First-principles data

Within MS2, hexagonal FeSe (P6_3/mmc) is found to have a DOS near EF (about ±0.2 eV) of 0.993 states/eV per atom, a spin polarisation of the electronic states near the Fermi level of -37.78 % and a largest single-site spin moment (m_max) of 2.306 μ_B.